Computed values

- molybdenum (Mo) (Im-3m, No. 229), freestanding nanowire (growth direction [100], diameter 1.26 nm), 25 atoms per repeat: RPBE on rescaled r2SCAN geometries (remark: not checked against measurements) energy ΔE above the bulk crystalline phase (T = 0 K) 0.889 eV/atom, effective surface energy γ_eff at 0 K (excess energy per nominal area) 2.82 J m⁻²